Calculated properties

| Crystal | Symmetry | System | Functional | Remark | Result |
|---|---|---|---|---|---|
| LuZnAsO | #166 | - | hybrid DFT (HSE06) | - | average volume per atom 16.9 Å^3/atom |
| SnPtS₃Te | #8 | - | r2SCAN+D3(BJ) | - | average volume per atom 22.9 Å^3/atom |
| K₃Ga₃S₃Te₂Se | #157 | at the lattice parameters of Tl₃Ga₃S₃Te₂Se | r2SCAN+D3(BJ) | doubtful: a control may not isolate what it is meant to, or may not be quite as described | frequency of the lowest Γ-point optical mode (negative values denote imaginary frequencies) -36.83 cm⁻¹ |
| Mg₄GeSiO₈ | #156 | - | TPSS | - | computed band gap E_g 4.05 eV |
| LaAlIn₂O₆ | #148 | - | hybrid DFT (HSE06) | - | frequency of the lowest Γ-point optical mode (negative values denote imaginary frequencies) 104.9 cm⁻¹ |
| ZrPt₂S₂Te₄ | #156 | - | rVV10 | - | frequency of the lowest Γ-point optical mode (negative values denote imaginary frequencies) 24.07 cm⁻¹ |
| ZrSc3In2Al2 | I4mm | - | hybrid DFT (HSE06) | - | computed band gap E_g 0.00 eV |
| AlRhF₆ | #148 | under uniaxial strain of -3% in the [11̄00] direction | MACE-MPA-0+D3(BJ) (machine-learned potential) | - | average volume per atom 11.2 Å^3/atom |
| BaO₄ | #15 | - | vdW-DF2 | - | formation energy per atom -1.55 eV atom⁻¹ |
| GaCoF₆ | #148 | - | DFT (PBEsol) | without LO-TO splitting | highest-frequency Γ mode without LO–TO splitting 614 cm⁻¹ |
| WRu₃Si₄ | #146 | - | r2SCAN+D3(BJ) | - | DOS within ~0.2 eV of E_F 0.520 states/eV per atom |
| Nb₆AlSn | #200 | - | hybrid DFT (HSE06) | - | computed band gap E_g 0.00 eV |